First-principles data

Q: What does r2SCAN on HSE06 geometries give for vanadium (V, which isn't a vacancy) on Hf's site in monoclinic HfO2 (P21/c) (charge +2, spin 1/2, about C1 symmetry, nucleus: O with 1 V at 1.87 Å and 3 Hf at 2.29 to 2.78 Å, 2.44 Å from the atom with the most spin) (remark: a lower, rearranged state exists; in a test radical the isotropic part was over 25% off the all-electron value)?
A: The ¹⁷O Fermi contact term is -23.8 MHz and the anisotropic part b of the ¹⁷O hyperfine interaction (A∥ = a_iso + 2b) is -17.3 MHz.

Task: estimate the DD-PBE0 on HSE06 geometries result for F on O's site next to F on O's site in theta-Al2O3 (C2/m) (charge +1, spin 1/2, on the O site with 3 Al at a mean 1.83 Å and the O site with 3 Al at a mean 1.79 Å, about C1 symmetry, nucleus: O with 3 Al at 1.76 to 1.88 Å, 3.07 Å from the atom with the most spin) (remark: this charge is never the stable one).
Answer: ¹⁷O Fermi contact term -32.2 MHz, anisotropic part b of the ¹⁷O hyperfine interaction (A∥ = a_iso + 2b) -4.33 MHz, ¹⁷O nuclear quadrupole coupling e²Qq/h 3.12 MHz and N↑ − N↓ in the atom's Voronoi cell 0.046 electrons

Q: What does HSE06 give for substitutional lanthanum on the hafnium site next to a missing oxygen atom (LaHf–VO) in hafnium zirconate (Pc, monoclinic) (polar orthorhombic phase, Hf and Zr in alternate (001) planes, charge +2, spin 1/2, on the O site with 2 Hf and 1 Zr at a mean 2.11 Å, about C1 symmetry, nucleus: O with 1 Hf at 2.01 Å, 1 Zr at 2.15 Å and 1 La at 2.46 Å, 2.33 Å from the atom with the most spin) (remark: the defect's images may have set the spin's place)?
A: The ¹⁷O Fermi contact term is -40.8 MHz, the anisotropic part b of the ¹⁷O hyperfine interaction (A∥ = a_iso + 2b) is -49.9 MHz, the ¹⁷O nuclear quadrupole coupling e²Qq/h is -4.93 MHz, the η is 0.60, the N↑ − N↓ in the atom's Voronoi cell is 0.304 electrons and the s-projected spin magnetization within the atom's PAW sphere is 0.007 electrons.

Task: estimate the DD-PBE0 on HSE06 geometries result for substitutional lanthanum on the zirconium site next to substitutional scandium on the zirconium site (LaZr–ScZr) in monoclinic zirconium oxide (P2₁/c, monoclinic) (charge -1, spin 1/2, about C1 symmetry, nucleus: O with 1 Sc at 2.04 Å, 1 Zr at 2.09 Å, 1 O at 2.12 Å and 1 La at 2.37 Å, with the most spin) (remark: this charge is never the stable one).
Answer: ¹⁷O Fermi contact term -56.2 MHz, anisotropic part b of the ¹⁷O hyperfine interaction (A∥ = a_iso + 2b) -78.0 MHz, ¹⁷O nuclear quadrupole coupling e²Qq/h -8.04 MHz and N↑ − N↓ in the atom's Voronoi cell 0.480 electrons